Simulation summary

r2SCAN+rVV10 predicts that CdBa2Br6 in #189 has a formation energy of -1.96 eV/atom.
r2SCAN+rVV10 gives ordered Rb1.25Na0.75Te in #6 a formation energy of -1.19 eV/atom.
DFT-r2SCAN gives SnCsF5 in #8 a formation energy of -2.82 eV/atom.
r2SCAN+D4 gives Hg2AsI in #51 a formation energy of -0.17 eV/atom.
DFT-r2SCAN predicts that Tl2Pd3Te2 in #166 has a formation energy of -0.33 eV/atom.
vdW-DF-cx predicts that InCl (indium(I) chloride) in #63 has a formation energy of -0.91 eV/atom. In the lab, InCl (P213) shows a formation enthalpy of -44.5 kcal/mol, or -0.965 eV/atom (298 K).
DFT-r2SCAN predicts that TaCuB4 in P6/mmm has a formation energy of -0.18 eV/atom.
r2SCAN+rVV10 predicts that Sn2Li3Cl7 in #1 has a formation energy of -1.65 eV/atom.